With rev-vdW-DF2, we obtain for MoBr4(ads) → MoBr3(ads) + Br(ads) on tetragonal MoSi2(112) (Si termination, Si precoverage 16.9 nm⁻²) (supercell area of 1.24 nm²) (remark: this method missed its lab check on clean surfaces' barriers; the layer has a lower arrangement that the search missed; the saddle has no imaginary mode on a rigid slab; the surface itself rearranges; counts from the reactant's rearranged layer; the clean surface's value is doubtful) a TS energy shift, covered minus clean surface, gas-referenced of 0.02 eV.
With rev-vdW-DF2, we obtain for the elementary step SiHCl3* → SiCl3* + H* on CoSi2(111) (Si termination) with 1,4-diisopropyl-1,4-diazabutadiene pre-adsorbed at 0.7 per nm² (1.49 nm² cell, iPr-dad: 1,4-diisopropyl-1,4-diazabutadiene) (remark: this method missed its lab check on clean surfaces' barriers; DFT didn't follow the whole path; the clean surface's cell may differ in width) a TS energy shift, covered minus clean surface, gas-referenced of -0.23 eV.
With RPBE//rev-vdW-DF2, we obtain for the step CH3CH(CH3)OH* → CH3CH(CH3)O* + H* on TMM-precovered Ru(0001) (2.9 TMM/nm²) (1.02 nm² cell, tmm: trimethylenemethane) (remark: it binds differently on the clean surface) a TS energy shift, covered minus clean surface, gas-referenced of 1.53 eV.
Calculations on SiHCl3* → SiHCl2* + Cl* on Si-terminated RhSi(011) (MnP type, b < a < c) with 20.2 Rh nm⁻² preadsorbed (supercell area of 1.58 nm²) with RPBE//rev-vdW-DF2 (remark: the clean surface's value is doubtful; the saddle is mainly another motion than the bond's breaking) yield a TS energy shift, covered minus clean surface, gas-referenced of 0.08 eV.
With r2SCAN+rVV10//rev-vdW-DF2, we obtain for the reaction Rh(acac)(cod)* → Rh(acac)* + cod* on Rh(111) precovered with 1.3 acac per nm² (1.57 nm² cell, acac: acetylacetonate, cod: 1,5-cyclooctadiene) (remark: the same calculation in rev-vdW-DF2 missed its lab check on clean surfaces' barriers; the clean surface's value is doubtful; the slab's lower magnetic state isn't used; it binds differently on the clean surface) a TS energy shift, covered minus clean surface, gas-referenced of 1.28 eV.
With optB88-vdW//rev-vdW-DF2, we obtain for the surface reaction Si2Cl6* → SiCl2SiCl3* + Cl* on CoSi (100), Co/Si-terminated, carrying 1.9 Cp per nm² beforehand (supercell area of 1.56 nm²) (remark: the same calculation in rev-vdW-DF2 missed its lab check on clean surfaces' barriers; the clean surface's value is doubtful; the clean surface's cell may differ in width) a TS energy shift, covered minus clean surface, gas-referenced of -0.32 eV.
Calculations on the reaction Ir(MeCp)(cod)* → Ir(MeCp)* + cod* on Ir(111) precovered with 0.6 (MeCp) per nm² (1.61 nm² cell, cod: 1,5-cyclooctadiene) with optB88-vdW//rev-vdW-DF2 (remark: the same calculation in rev-vdW-DF2 missed its lab check on clean surfaces' barriers; DFT didn't follow the whole path; it binds differently on the clean surface; the clean surface's value is doubtful) yield a TS energy shift, covered minus clean surface, gas-referenced of 0.28 eV.
Calculations on the reaction Ni(tmeda)Cl2* → NiCl2* + tmeda* on Ni/Si-terminated NiSi(111) precovered with 2.6 Si per nm² (1.54 nm² cell, tmeda: tetramethylethylenediamine) with r2SCAN+rVV10//rev-vdW-DF2 (remark: the same calculation in rev-vdW-DF2 missed its lab check on clean surfaces' barriers; the saddle has no imaginary mode on a rigid slab; the surface itself rearranges; the clean surface's value is doubtful; DFT didn't follow the whole path; may be bound too weakly, as this method favours another spin; further bonds break past the saddle; it binds differently on the clean surface) yield a TS energy shift, covered minus clean surface, gas-referenced of 1.27 eV.
With rev-vdW-DF2, we obtain for the reaction SiH3N(CH3)2* → SiH2N(CH3)2* + H* on Si-terminated tetragonal WSi2(112) precovered with 4.0 N(CH3)2 per nm² (1.24 nm² cell) (remark: this method missed its lab check on clean surfaces' barriers; it binds differently on the clean surface) a TS energy shift, covered minus clean surface, gas-referenced of 1.89 eV.
Calculations on the reaction Pt(CH3)3(Cp)* → Pt(CH3)3* + (Cp)* on Si-terminated PtSi(011) (axes b < a < c) precovered with 5.7 I per nm² (supercell area of 1.58 nm²) with r2SCAN+rVV10//rev-vdW-DF2 (remark: the same calculation in rev-vdW-DF2 missed its lab check on clean surfaces' barriers; the surface itself rearranges; the layer rearranges into a higher form than its reference, and a lower one may exist; the clean surface's value is doubtful; it binds differently on the clean surface) yield a TS energy shift, covered minus clean surface, gas-referenced of 1.00 eV.
With r2SCAN+rVV10//rev-vdW-DF2, we obtain for the reaction Ti(C6H6)2* → Ti(C6H6)* + C6H6* on Si-terminated C54-TiSi2(111) precovered with 7.7 CH3 per nm² (1.82 nm² cell) (remark: the same calculation in rev-vdW-DF2 missed its lab check on clean surfaces' barriers; the surface itself rearranges; it binds differently on the clean surface; the clean surface's value is doubtful) a TS energy shift, covered minus clean surface, gas-referenced of 1.57 eV.
Calculations on (CH3)3CNH2* dissociation to CH3C(CH2)(CH3)NH2* and H* on the Mo(110) surface with 2.3 preadsorbed EtCp ligands per nm² (supercell area of 1.75 nm²) with RPBE//rev-vdW-DF2 (remark: the clean surface's cell may differ in width) yield a TS energy shift, covered minus clean surface, gas-referenced of 1.23 eV.